Simulation summary

Calculations on an O vacancy near the interface of amorphous HfO2 on monolayer MoS2 (2.2 Å into the amorphous HfO2 from interface 2, at a site bonded to 3 Hf) with HSE06+D3(BJ) (remark: one site in one model; shallow levels aren't counted; a lower structure may be missing) yield an energetically favoured defect charge q throughout the energy gap of single-layer MoS$_2$ of 2 e.
With HISS, we obtain for O_i near the a-SiO$_2$/1L-MoS$_2$ interface (0.1 Å into the monolayer MoS2 from interface 1, bonded to 1 S at charge 0, bonded to 1 S at charge -2) (remark: one site in one model; shallow levels aren't counted) an energetically favoured defect charge q throughout the energy gap of single-layer MoS$_2$ of 0.00 e.